{"compound": "Ni₄ScIn₆SnO₁₆", "space_group": "#10", "method": "r2SCANh", "mass per unit volume [g/cm3]": 6.47, "energy above the lowest-energy combination of other phases [meV atom⁻¹]": 74}
{"compound": "La₃BeTiTe₃S₄", "space_group": "#173", "method": "r2SCAN with independent particles and HSE06's gap", "difference in optical absorption threshold between polarizations [eV]": 0.01, "high-frequency dielectric constant ε_∞ in the independent-particle approximation": 7.95, "theoretical maximum solar cell efficiency for a film 30 nm thick [%]": 8.2, "α(589 nm) [per μm]": 1.84}
{"compound": "Sc2SbTe", "space_group": "P4/mmm", "method": "r2SCAN+rVV10", "shear modulus μ [GPa]": 43, "Young's modulus [GPa]": 107}
{"compound": "half-Heusler MgAuSn", "method": "r2SCAN", "mass per unit volume [g/cm3]": 8.47, "energy above the lowest-energy combination of other phases [meV atom⁻¹]": -61, "cohesive energy [eV atom⁻¹]": 3.25, "N(E_F) [per eV per atom]": 0.33}
{"compound": "SrNb₂Si₄O₁₄", "space_group": "#7", "method": "r2SCAN", "cell volume per atom [A^3/atom]": 14.3}
{"compound": "CoAlO3", "space_group": "R-3", "system": "temperature: 300, grain: 20", "method": "Boltzmann equation in r2SCAN", "average lattice thermal conductivity at 300 K from the Boltzmann transport equation with r2SCAN [W/(m K)]": 43.21, "worst-direction phonon thermal conductivity k_ph at 300 K (Boltzmann transport, r2SCAN) [W/(m K)]": 41.82, "max-to-min anisotropy ratio of the phonon thermal conductivity at 300 K from r²SCAN BTE calculations": 1.05, "average relative linewidth ⟨Γ/ω⟩ at 300 K from the r2SCAN phonon Boltzmann equation [%]": 0.47, "coherence fraction κ_C/(κ_P + κ_C) at 300 K from r2SCAN BTE calculations [%]": 0.56, "isotropically averaged lattice contribution to the thermal conductivity for a crystallite size of 20 nm at 300 K (DFT, r2SCAN) [W/(m K)]": 11.7}
{"compound": "DyNi₄B(101̄1) surface", "space_group": "#191", "system": "without spin polarization", "method": "r2SCAN", "vacuum work function [eV]": 3.78}
{"compound": "Rb2BaGeTe4", "space_group": "P1", "method": "r2SCAN+rVV10", "enthalpy of formation [eV atom⁻¹]": -1.10}